crystal  symmetry  functional  theoretical band-gap energy [eV]  measured
Ga<sub>4</sub>SiO<sub>8</sub>  C2/m  DD-RSH-CAM with spin-orbit coupling  6.32  -
alumina  Pna2<sub>1</sub>  HSE06 hybrid DFT  7.00  Al2O3 (phase not stated): band gap 8.8 eV (direct)
rock salt lead telluride  Fm-3m  HSE06 hybrid DFT  1.16  band gap 0.32 eV (direct)
Pt<sub>2</sub>SeS  P-4m2  HSE06 hybrid DFT  1.37  -